Computed values

## Ti2Ni2Al (P42/mnm)
DFT-r2SCAN results
reflectance (450 nm): 58 %
reflectance (550 nm): 59 %
reflectance (633 nm): 62 %
reflectance (650 nm): 62 %

## magnesium platinum oxide MgPt3O8 (R-3m, #166)
r2SCAN+rVV10 results
reflectance (450 nm): 22 %
reflectance (550 nm): 20 %
reflectance (633 nm): 16 %
reflectance (650 nm): 17 %

## intermetallic ScMgAu6 (C2/m, #12)
DFT-r2SCAN results
reflectance (450 nm): 53 %
reflectance (550 nm): 60 %
reflectance (633 nm): 63 %
reflectance (650 nm): 63 %

## strontium nickel silicide Sr2Ni3Si2 (Pmma, #51)
DFT-r2SCAN results
reflectance (450 nm): 46 %
reflectance (550 nm): 49 %
reflectance (633 nm): 56 %
reflectance (650 nm): 57 %

## Sr2SnGe (Amm2)
DFT-r2SCAN results
reflectance (450 nm): 43 %
reflectance (550 nm): 45 %
reflectance (633 nm): 41 %
reflectance (650 nm): 40 %

## intermetallic SrGa2Sn2 (I4/mmm, #139)
DFT-r2SCAN results
reflectance (450 nm): 65 %
reflectance (550 nm): 62 %
reflectance (633 nm): 60 %
reflectance (650 nm): 59 %

## Hf8Pd3Ag (P4/mmm)
DFT-r2SCAN results
reflectance (450 nm): 53 %
reflectance (550 nm): 54 %
reflectance (633 nm): 58 %
reflectance (650 nm): 58 %

## La5Si3O (P63/mcm)
DFT-r2SCAN results
reflectance (450 nm): 46 %
reflectance (550 nm): 44 %
reflectance (633 nm): 40 %
reflectance (650 nm): 39 %

## titanium vanadium boride Ti4VB6 (Cmmm, #65)
DFT-r2SCAN results
reflectance (450 nm): 44 %
reflectance (550 nm): 46 %
reflectance (633 nm): 52 %
reflectance (650 nm): 53 %

## intermetallic Ru4RhGa5 (P4/mmm, #123)
DFT-r2SCAN results
reflectance (450 nm): 43 %
reflectance (550 nm): 37 %
reflectance (633 nm): 32 %
reflectance (650 nm): 34 %

## intermetallic TaAl12 (Im-3, #204)
DFT-r2SCAN results
reflectance (450 nm): 73 %
reflectance (550 nm): 70 %
reflectance (633 nm): 73 %
reflectance (650 nm): 73 %

## intermetallic Zr3Al (Pmmn, #59)
DFT-r2SCAN results
reflectance (450 nm): 56 %
reflectance (550 nm): 57 %
reflectance (633 nm): 57 %
reflectance (650 nm): 57 %